r2SCAN+rVV10 run on isolated slab with 6 metal-atom layers built from bulk P21/c Hf0.5Zr0.5O2 in the (001) orientation, 2×1 lateral cell, Hf and Zr alternating plane by plane, bare surfaces, 1 Be on Hf sites and 1 O vacancy per 53 Å² cell, dopants in the second cation layer in from the face with the lower vacuum level before doping (remark: not checked against measurements) finished: incorporation energy per Be dopant from wurtzite BeO, with monoclinic HfO2 as by-product = 1.723 eV per Be, vacuum-level shift on doping at the face where the level was initially higher minus that at the face where it was initially lower = -0.50 eV
LDA on r2SCAN+rVV10 geometries run on isolated slab with 6 metal-atom layers built from bulk P21/c HfO2 in the (001) orientation, 2×1 surface cell, unpassivated surfaces, 1 Be_Hf and 1 V_O per 53 Å² supercell, dopants in the central layers of the slab (remark: not checked against measurements; the doped film is only metastable) finished: incorporation energy per Be dopant from wurtzite BeO, with monoclinic HfO2 as by-product = 3.104 eV per Be, unsigned change in vacuum-level step relative to the undoped film = 0.88 eV